Ge₃Si₂ (I4₁/amd, no. 141), (001) surface, 7.0 Å layer with hydrogen surface passivation / DFT-PBEsol / computed band gap Eg: 1.7 eV [experiment: Si0.4Ge0.6 (alloy, amorphous): optical gap = 1.53 eV (film, hydrogenated (about 10 at.% H), E04 gap (absorption 10^4 cm-1), photothermal deflection spectroscopy)]
Sc4AgCu2Ga (R-3m), (10-10) surface, 6.7 Å film / DFT-r2SCAN / computed band gap Eg: 0.0 eV
Sc5HfN4, (100) film, about 13 Å thick (on the ordered crystal's own axes) / DFT (LDA) / computed band gap Eg: 0.0 eV
GaRu₂La₂ (C2/c, no. 15) / DFT-HSE06 / computed band gap Eg: 0.0 eV